Computed values

SnH4 (C2/c), at 1 GPa by optPBE-vdW => volume 14.1 Å³ per atom